First-principles data

* CsRbIn2Cl8 (space group I-4): r2SCAN+rVV10 shifted to the HSE06 gap static refractive index n(0) 1.65, clamped-ion dielectric permittivity ε(∞) 2.73, real part of the complex refractive index at 589 nm 1.68, optical anisotropy Δn in the long-wavelength limit 0.008, birefringence value (Δn) at λ = 589 nm 0.008, Abbe value 39
* LiTaCl6 (space group P-31m): r2SCAN+rVV10 shifted to the HSE06 gap static refractive index n(0) 1.94, clamped-ion dielectric permittivity ε(∞) 3.77, real part of the complex refractive index at 589 nm 2.02, optical anisotropy Δn in the long-wavelength limit 0.039, birefringence value (Δn) at λ = 589 nm 0.043, Abbe value 16
* C7H6N2O8 (space group C2, #5): r2SCAN+rVV10 shifted to the HSE06 gap static refractive index n(0) 1.85, clamped-ion dielectric permittivity ε(∞) 3.44, real part of the complex refractive index at 589 nm 1.95, optical anisotropy Δn in the long-wavelength limit 0.353, birefringence value (Δn) at λ = 589 nm 0.425, Abbe value 10
* SrSb2S4 (space group Cc, #9): r2SCAN+rVV10 shifted to the HSE06 gap static refractive index n(0) 2.86, clamped-ion dielectric permittivity ε(∞) 8.18, real part of the complex refractive index at 589 nm 3.23, optical anisotropy Δn in the long-wavelength limit 0.125, birefringence value (Δn) at λ = 589 nm 0.223, photon energy at which the direct absorption coefficient reaches 1 μm⁻¹ 2.45 eV